Computed values

[HSE06-D3(BJ) on r2SCAN+rVV10 geometries] one H2 molecule on free-standing monolayer 1H-MoS2 with a hole of one ring (three Mo and three S columns) (remark: r2SCAN+rVV10 missed its lab check on the few such cases measured; the empty sheet may be in a higher spin state; one such state, which may not be the lowest): energy of the chemisorbed state relative to the free gas molecule = -0.91 eV